diamond cubic Si (Fd-3m), interstitial Li, charge +1, Td symmetry by r2SCAN → average Li–Si bond length (4 bonds of the defect Li, 64-site supercell, single k-point) 2.439 angstrom, total spin magnetic moment 0 Bohr magnetons